Task: estimate the HSE06 on r²SCAN geometries result for an In atom (bonded to 6 O; 2.92 Å from the defect) at interstitial H (charge +1; as a hydroxyl; nearest metals In at 2.6 Å, In at 2.7 Å, In at 2.8 Å, In at 2.9 Å and In at 3.1 Å) in amorphous indium-zinc oxide (5:1 In:Zn) (remark: such values missed their lab check, which had only other elements; a learned potential made the glass).
Answer: C_Q(¹¹⁵In) -120 MHz

Q: What does LAK on r²SCAN geometries give for an In atom (bonded to 6 O at 2.09 to 2.40 Å) in amorphous In-Ga-Zn oxide (In:Ga:Zn = 4:1:1) (defect-free, quenched sample 6) (remark: such values missed their lab check, which had only other elements; a learned potential made the glass)?
A: The C_Q(¹¹⁵In) is 189 MHz.